compound; system; method; remark; segregation energy from a substitutional site in bulk Mo (negative if bound) (most stable site) [eV]
gold at the Σ13 (510)[001] symmetric tilt boundary of body-centered cubic Mo; one solute atom per 0.76 nm²; DFT-r2SCAN; this method missed its lab check; -1.32